First-principles data

- Mg2ZrTiS6 (R3, No. 146), neutral vacancy on the magnesium sublattice (site 2 of 2), supercell of 40 atoms: PBE theoretical width of the largest electronic gap close to E_F 1.038 eV, theoretical E_LUMO − E_HOMO 0.000 eV